Rh6As3P (Fmm2) | vdW-DF-cx (remark: doubtful: it includes the strain energy of another functional's geometry) | enthalpy of mixing ΔH_mix from the P-4m2 end members Rh3P2 and Rh3As2: -4.910 meV atom⁻¹
Rh3AsP (I212121) | r²SCAN (remark: doubtful: the cell and its end members may not have kept one structure) | enthalpy of mixing ΔH_mix from the P-4m2 end members Rh3P2 and Rh3As2: 1.934 meV atom⁻¹
Rh6AsP3 (Fmm2) | GGA-PBEsol (remark: doubtful: the cell and its end members may not have kept one structure) | enthalpy of mixing ΔH_mix from the P-4m2 end members Rh3P2 and Rh3As2: -0.372 meV atom⁻¹